Calculations on H2 adsorbed on amorphous HfO$_2$ at an OH density of 6.7 per nm² on which Ru(dmpd)2 has reacted with a surface O-H* to give O-Ru(dmpd)* and Hdmpd (simulation cell cross-section 1.19 nm²) with transition-state theory on r2SCAN+rVV10 (remark: not checked against measurements; one patch of a glass that a learned potential made; the precursor's own reaction is doubtful) yield an Arrhenius desorption activation energy of the intact molecule at 250 °C of 0.30 eV, a log10 of the pre-exponential factor for molecular desorption in s⁻¹ at 250 °C of 15.5, a lg(k$_{des}$/s⁻¹), molecular desorption, T = 150 °C of 11.9, a lg(k$_{des}$/s⁻¹), molecular desorption, T = 250 °C of 12.6 and a lg(k$_{des}$/s⁻¹), molecular desorption, T = 350 °C of 13.0.